Task: estimate the GGA-PBEsol result for AgCa2 (I4/mcm, no. 140).
Answer: density of states N(E) averaged over approximately E_F ± 0.4 eV 0.782 states/eV per atom

Task: estimate the r2SCAN-L result for MnIrCoGe (F-43m).
Answer: density of states N(E) averaged over approximately E_F ± 0.4 eV 0.274 states/eV per atom, spin polarization near the Fermi level 91.06 % and maximum local spin moment 3.378 Bohr magnetons

Task: estimate the WC result for a neutral Si vacancy in YAuSi (P63mc) (24-atom cell).
Answer: density of states N(E) averaged over approximately E_F ± 0.4 eV 0.490 states/eV per atom

Task: estimate the r²SCAN result for MoN (Cmcm, no. 63).
Answer: density of states N(E) averaged over approximately E_F ± 0.4 eV 0.374 states/eV per atom

Q: What does r²SCAN give for a neutral Cu self-interstitial (Cu_i) in Au8CuIn2 (Immm, no. 71) (simulation box of 33 atoms)?
A: The density of states N(E) averaged over approximately E_F ± 0.4 eV is 0.303 states/eV per atom.

Q: What does GGA-PBEsol give for neutral antisite Hf on the Nb sublattice (Hf_Nb) in Hf5N6Nb (R32, no. 155) (simulation box of 48 atoms)?
A: The density of states N(E) averaged over approximately E_F ± 0.4 eV is 0.269 states/eV per atom.

Q: What does r2SCAN+D3(BJ)-ATM+SOC give for N replacing O (N_O) (site 3 of 3) in Ag9Ge2IO8 (C2/m, no. 12) (site fraction 1/16)?
A: The density of states N(E) averaged over approximately E_F ± 0.4 eV is 0.294 states/eV per atom.

Task: estimate the vdW-DF3-opt1 result for Te replacing Ti (Te_Ti) in 1T-Se2Ti (site fraction 1/9).
Answer: density of states N(E) averaged over approximately E_F ± 0.4 eV 0.350 states/eV per atom